We ran RPBE on Re migration in bulk fcc Ir (remark: the same calculation in r2SCAN missed its lab check; not relaxed in its magnetic state) and found that its migration energy of the Re–vacancy pair on Ir sites is 3.25 eV.